First-principles data

4H-SiC [P6_3mc], complex formed by antisite silicon on the carbon sublattice and interstitial carbon, 4H host, nearly Cs-symmetric S = 1/2 center at the carbon k site, net charge +1 / PBEsol on HSE06 geometries (remark: this charge is never the stable one) / integrated spin density summed over all C sites 0.70 electrons / integrated spin density summed over all Si sites 0.30 electrons
C [Fd-3m], substitutional yttrium impurity, +2 charge state, S = 3/2, near-C3v symmetry / HSE06 (remark: the ground state is unsure) / integrated spin density summed over all C sites 2.70 electrons / integrated spin density summed over all Y sites 0.30 electrons